Calculations on interstitial Si near the interface of Si4O5N2 on Si(001) (4.4 Å into the amorphous Si4O5N2 from interface 1, bonded to 1 N + 1 O at charge +2, bonded to 1 H + 1 N + 1 O + 1 Si at charge 0) with HSE06 (remark: one site in one model; the defect moves or rebonds away from this site) yield a net spin moment, q = 0 of 0.00 Bohr magnetons, a closest-neighbor bond length of the Si atom, to H, charge state 0 of 1.472 Å and a partial charge of the silicon atom from intrinsic atomic orbitals, charge state 0 of 0.95 e. With HSE06, we obtain for substitutional molybdenum on the germanium site (Mo(Ge)) in rutile germanium dioxide (P4₂/mnm, No. 136) (charge 0, spin 1, about D2h symmetry, nucleus: Ge with 6 O at 1.86 to 1.92 Å, 2.92 Å from the atom with the most spin, mean of 2 alike) (remark: the isotropic part lacks core polarization) an isotropic ⁷³Ge hyperfine constant of -20.4 MHz and a ⁷³Ge anisotropic hf coupling A_aniso (A∥ = A_iso + 2A_aniso) of -0.28 MHz. With binary-encounter-Bethe (BEB) theory on Hartree-Fock orbitals with an ωB97M-V threshold, we obtain for gaseous AlMe(iPr) (name: isopropyl(methyl)aluminium) (remark: this method missed its lab check) a maximum total ionisation cross section by electron impact of 15.0 Å². Calculations on AlP (F-43m) with O on 3.12% of the P sites (7.6×10²⁰ cm⁻³) (periodic array of neutral dopants, at the undoped r2SCAN lattice, site symmetry 3m, no spin-orbit coupling) with LAK on r²SCAN geometries (remark: not checked against measurements) yield an oxygen character of the conduction band edge of 1.3 % and an exchange splitting of the conduction band minimum (minority minus majority spin) of -0.089 eV. With rev-vdW-DF2//r²SCAN+rVV10, we obtain for the etch step *ZrBr + HBr(g) → *ZrBr-Br + H (on 1 O), where Br is shared with Zr (HBr splitting its H-Br bond; once the site has reacted with 1 HBr) on ZrO₂(-111) (monoclinic phase, bare surface) (A = 1.33 nm² per surface cell) (remark: not checked against measurements; other bonds change too; the product isn't quite the equation's) a reaction energy referenced to the separated reactants of -0.91 eV. Calculations on the gas-phase protolysis Ta(CH3)(NH2)2Cl2 + NH3 → Ta(NH2)3Cl2 + CH4 with PW6B95-D3(BJ)//ωB97X-D3(BJ) (remark: the same calculation in ωB97M-V missed its lab check on activation energies) yield an enthalpic barrier at 298 K from infinitely separated reactants along the singlet reaction path of 38.0 kJ/mol. With r2SCAN, we obtain for a vacancy–sodium defect pair (V(O)–Na(Zn)) in zinc oxide (ZnO) (spin state with total moment 0 μB for defect charge +1 and 1 μB for defect charge 0) (remark: one charge is never the lowest (negative U); one charge would lose its carrier to a band; such barriers missed their lab check, and real ones can be far lower) a classical thermal barrier for electron capture from the 1D configuration-coordinate model, starting charge state +1 of 0.33 eV. With r²SCAN molecular dynamics, we obtain for one impact of a neutral 25 eV Ar atom on Cl-Ge(100)(2×1) with one Ge-Cl bond on each dimer atom (normal incidence, impact parameter 0.90 Å to Cl (2.0 Å above the top) and 0.65 Å to Ge (at the top), slab at 0 K) (remark: not checked against measurements; one trajectory, not a mean) a broken-bond count in the slab among the atoms that remain, after relaxation of 2 and a number of new bonds in the slab between the atoms that remain, after relaxing of 2. Calculations on an yttrium–scandium defect pair (Y(Hf)–Sc(Hf)) in ordered Hf₀.₅Zr₀.₅O₂ (Pc, No. 7) (polar orthorhombic phase, Hf and Zr in alternate (001) planes, charge -1, spin 1/2, about C1 symmetry, nucleus: Y with 7 O at 2.16 to 2.43 Å, part of the defect, 2.43 Å from the atom with the most spin) with HSE06 (remark: this charge is never the stable one; the isotropic part lacks core polarization) yield a smallest-magnitude principal value of the ⁸⁹Y hyperfine tensor of -1.38 MHz, an yttrium-89 principal hyperfine coupling of intermediate magnitude of -1.44 MHz and an yttrium-89 principal hyperfine coupling of greatest magnitude of -7.29 MHz. Calculations on Pca2₁ HfO₂ with 12.5% La on cation sites, compensated by vacancies on 3.12% of O sites (+2% biaxial strain relative to the polar phase's (001) plane, lowest-energy orientation for this phase, one Hf₂₈La₄O₆₂ SQS cell) with r2SCAN (remark: not checked against measurements) yield a shortest axis of the pseudocubic unit cell of 5.057 Å, an intermediate axis length of the pseudocubic unit cell of 5.209 Å and a longest edge of the pseudocubic cell of 5.395 Å. With r²SCAN with HSE06 band edges, we obtain for substitutional lead on the aluminum site (Pb(Al)) in Al7 B1 N8 (Cm, No. 8) (ordered alloy, Wyckoff position 4b, coordinated by 4 N at an average distance of 1.90 Å) (remark: spin-orbit coupling matters here, and is left out; the host's gap may be too narrow; this method missed its lab check) a (+/0) thermodynamic transition level above the valence band edge of 3.19 eV, a (+/0) thermodynamic transition level below the conduction band edge of 1.90 eV, a (0/-) thermodynamic transition level above the valence band edge of 3.50 eV and a (0/-) thermodynamic transition level below the conduction band edge of 1.59 eV. Calculations on the reaction Si-O + H2 → Si-H + H-O of one molecule with one Si-O bond in low-density amorphous SiO₂ (at a typical Si–O–Si linkage of 125°, breaking bond 1.61 Å, target Si bonded to 4 O, leaving O to 2 Si) with r²SCAN on r²SCAN+rVV10 geometries (remark: the same calculation in r2SCAN+rVV10 missed its lab check on reaction energies; the glass is a bond-switching model) yield an energy of reaction from the separated gas molecule and glass, negative when energetically favored of 1.82 eV. With binary-encounter-Bethe (BEB) theory on G0W0 levels//ωB97X-D3(BJ), we obtain for gaseous Cu(OtBu) (name: (tert-butoxo)copper) (remark: not checked against measurements) a maximum total ionisation cross section by electron impact of 17.7 Å² and an electron energy at which the ionization cross section peaks of 86 eV. With binary-encounter-Bethe (BEB) theory on Hartree-Fock orbitals with an ωB97M-V threshold, we obtain for gaseous CoMe(CO)3 (name: tricarbonyl(methyl)cobalt) (remark: not checked against measurements; its ionization threshold is unsure; a ground state's spin is unsure) a Maxwellian-averaged ionization rate coefficient at an electron temperature of 2 eV of 3.4e-16 m³/s, a Maxwellian-averaged ionization rate coefficient at an electron temperature of 3 eV of 2.3e-15 m³/s and a Maxwellian-averaged ionization rate coefficient at an electron temperature of 5 eV of 1.4e-14 m³/s. With harmonic transition-state theory on RPBE//rev-vdW-DF2, we obtain for the reaction (CH3)3CNH2* → CH3C(CH2)(CH3)NH2* + H* on Ir(111) precovered with 1.9 (Cp) per nm² (1.61 nm² cell) (remark: the layer has a lower arrangement that the search missed; may be too fast, as any rise to the separated fragments isn't counted) a log10(k1/s⁻¹), forward step, T = 200 °C of 0.5, a log10(k1/s⁻¹), forward step, T = 300 °C of 2.6 and a log10(k1/s⁻¹), forward step, T = 400 °C of 4.0. With rev-vdW-DF2, we obtain for SiH₂I₂ adsorbed on the I-precovered (5.1 nm⁻²), Co/Si-terminated CoSi(100) surface (lateral cell area: 1.17 nm²) (remark: it may split as it lands; the search may have missed a lower arrangement of the layer) an I-Si bond length of the adsorbed species of 2.46 Å and a maximum Si–H bond distance in the adsorbate of 1.49 Å. With r2SCAN, we obtain for an In atom (neighbours O at 2.07, 2.13, 2.15, 2.21, 2.27 and 2.43 Å; nearest metal Ga at 2.94 Å; 4.46 Å from the defect) at an O vacancy with one H 3.4 Å away (charge 0; as H on metal; the missing O was bonded to 2 In and 1 Ga; the metals nearest to the vacant site are In at 2.0 Å, In at 2.1 Å, In at 3.4 Å, In at 3.5 Å and In at 3.7 Å) in amorphous oxide of In and Ga in the atomic ratio 3:1 (remark: a learned potential made the glass; this form is never the stable one in HSE06) a Ns↑ − Ns↓ in the atom's PAW sphere of 0.001 electrons, a p-electron spin moment of the atom within its PAW sphere of 0.000 electrons and a nd↑ − nd↓ in the atom's PAW sphere of 0.001 electrons. Calculations on aqueous hydrolysis of the B-N bond in the boron nitride cluster model B(NH₂)(OH)-NHB(NH₂)₂ (associative route in pure H₂O, 3 explicit waters in addition to the reactants) with B3LYP-D4/C-PCM (remark: this method missed its lab check) yield a Gibbs free energy increase at 25 °C between the two points that define the ωB97M-V barrier of 79.3 kJ/mol. With r2SCAN, we obtain for a lanthanum–carbon defect pair (La(Hf)–C(O)) in monoclinic hafnium oxide (O site with Hf coordination number 4 and average bond distance 2.20 Å, supercell moment 0 μB for charge -1, 1 μB for charge -2, metastable atomic arrangement for charge -1) (remark: a lower electronic state was found; such energies were too low in their lab check) a vertical emission energy for recombination of a conduction band electron with the defect in charge state -1 of 1.90 eV and an E_abs for electron photoemission to the conduction band from q = -2 (vertical) of 3.46 eV. Calculations on yttrium–gadolinium co-doped tetragonal ZrO₂ (P42/nmc), on 3.12% and 3.12% of cation sites respectively, with 1.56% of O sites vacant as compensation (0 GPa, Zr₃₀YGdO₆₃ quasirandom supercell, single configuration) with r2SCAN (remark: the same calculation in r2SCAN+rVV10 missed its lab check) yield an E − E_Pca2_1 of 4.4 meV per formula unit. With DD-PBE0 on HSE06 geometries, we obtain for substitutional mercury on the magnesium site (Hg(Mg)) in magnesium oxide (MgO) (charge +2, spin 1, about Oh symmetry, nucleus: Mg with 6 O at 2.05 to 2.16 Å, 3.05 Å from the atom with the most spin, mean of 12 alike) a spin density integrated over the atom's Voronoi cell of -0.004 electrons. With HSE06, we obtain for P on O's site in YAG (Y3Al5O12) (Ia-3d) (remark: a further charge may be stable; not checked against measurements) a max. stable charge state q of 7 e. With HSE06, we obtain for S on Si's site with added H near the interface of HfO2/SiO2 on Si0.75Ge0.25(001) strained to Si (2.5 Å into the Si0.75Ge0.25 from interface 1, the upper (001) face of Si0.75Ge0.25 against SiO2) (remark: one site in one model; includes a wider rearrangement of the stack; not checked against measurements) a passivation energy ΔE_pass w.r.t. molecular H₂ at EF − E_VBM = Eg/2 in Si₀.₇₅Ge₀.₂₅ (< 0 if exothermic) of -0.53 eV. With rev-vdW-DF2, we obtain for a bilayer of α-In₂Se₃-type In₂S₃ (fourfold side down) on α-In₂Se₃-type In₂S₃ (fourfold side up) sliding from AcBbA BcCaB to AcBbA CaAbC stacking (1 GPa out-of-plane compression, bottom-to-top site notation, anions capitalized) (remark: not checked against measurements; a layer's own planes slip at some shifts, so it may keep its form only by symmetry) a shear DW energy (FK model) of 0.833 eV/nm, a tensile-type domain boundary energy (Frenkel-Kontorova) of 1.470 eV/nm and a FK-model width of a tensile domain boundary of 5.10 nm.